- amorphous InGaZnO4, Ga atom (with a share of the trapped electrons; neighbours O at 1.93, 1.94, 2.07 and 2.31 Å; nearest metal Ga at 2.49 Å; 4.91 Å from the defect) at an O vacancy holding one H (charge -1; as H on metal; the missing O was bonded to 2 Ga and 1 Zn; nearest metals Ga at 1.9 Å, Zn at 2.1 Å, Ga at 2.7 Å, Ga at 3.1 Å and Zn at 3.4 Å): LAK ΔSCF on r2SCAN geometries (remark: not checked against measurements; a learned potential made the glass; it may ionize in a larger cell; metals trap two of the electrons, and in HSE06 such forms are almost never as stable as charge +1; without the cell's charged background, about 0.2 eV higher per unit of positive charge) core-level Ga 2p binding-energy shift (relative to its element's mean in the defect-free film) -0.85 eV